Calculated properties

formula	symmetry	case	functional	surface energy [J/m2]
Mg16Hf7MoO32	C2/m	(001) surface	r2SCAN	0.83
low-temperature Mn4Al11(001) surface	-	-	r2SCAN	1.36
rock-salt lead telluride(311) surface	Fm-3m	-	r2SCAN	0.28
tetragonal NiAl2(103) surface	I4/mmm	non-spin-polarized	r2SCAN	1.75
orthorhombic NaInSn2(010) surface	P212121	-	r2SCAN	0.52
Cu2ZnGeTe3S	Cm	(001) surface	r2SCAN+rVV10	0.54
orthorhombic RaSrAuSi3(110) surface	Fmmm	-	r2SCAN	0.72
monoclinic K4Au8Ga(100) surface	C2/m	-	r2SCAN	0.49